compound & case & functional & remark & result \\
\hline
a-SiO2 terminated by OH at an areal density of 4.1 nm⁻² & band of the Si-O stretch of OH bonded to Si (mixed with the motion of the slab's own bonds; 3 modes per cell), 1.5 nm² cell & PBEsol & not checked against measurements; one small patch, and a learned potential made the glass; rough, from few k-points & integrated IR absorption intensity per cell, summed over both in-plane polarisations 690 km/mol \\
Ag solute atom at the [1-10]-axis Σ11 symmetric tilt CSL boundary on the (332) plane of fcc Cu & one solute atom per 1.20 nm² & r2SCAN & this method missed its lab check & energy change on moving the solute from a substitutional site in bulk Cu to the most stable segregation site -0.47 eV \\
H-terminated Si0.5Ge0.5(001)-(2×1) apart from the reaction site, pseudomorphically strained to Si (−2.0%) & reaction SiHCl3(g) → SiHCl2* + Cl* (dissociative adsorption) at the two atoms of one dimer (bare Ge and bare Ge), 2.36 nm² cell & RPBE//r2SCAN+rVV10 & not checked against measurements; one random arrangement of the alloy & adsorption energy prior to reaction, negative for binding 0.27 eV; ΔE_rxn from the separated reactants to the product -0.65 eV \\
AlH adsorbed on W(110) & - & optB88-vdW//rev-vdW-DF2 & the same calculation in rev-vdW-DF2 missed its lab check & energy of formation from Al(s) and H2(g) -1.01 eV \\